{"formula": "Cd3STeSe", "sg": "Cm", "xc": "PBEsol", "transverse speed of sound in a polycrystal [km/s]": 1.664, "elastic Debye temperature [K]": 181.9}
{"formula": "BaSrZnP2", "sg": "Cmc2_1", "xc": "PBEsol", "transverse speed of sound in a polycrystal [km/s]": 2.539, "elastic Debye temperature [K]": 283.9}
{"formula": "InGaBAs3", "sg": "Cm", "xc": "PBEsol", "transverse speed of sound in a polycrystal [km/s]": 2.885, "elastic Debye temperature [K]": 347.0}
{"formula": "Lu2HfO5", "sg": "Cmcm", "xc": "PBEsol", "transverse speed of sound in a polycrystal [km/s]": 2.568, "elastic Debye temperature [K]": 350.8}
{"formula": "ScCoC2", "sg": "Amm2", "xc": "LDA", "transverse speed of sound in a polycrystal [km/s]": 4.584, "elastic Debye temperature [K]": 707.3}
{"formula": "CsRbHgGeSe4", "sg": "I222", "xc": "PET-OMAD-S (machine-learned potential)", "transverse speed of sound in a polycrystal [km/s]": 1.328, "elastic Debye temperature [K]": 141.9}
{"formula": "Mg2HgSTe2", "sg": "Imm2", "xc": "PBEsol", "transverse speed of sound in a polycrystal [km/s]": 1.607, "elastic Debye temperature [K]": 173.4}
{"formula": "Rb4Pd2Se3S", "sg": "Cm", "xc": "MACE-MPA-0 (machine-learned potential)", "transverse speed of sound in a polycrystal [km/s]": 1.577, "elastic Debye temperature [K]": 169.5}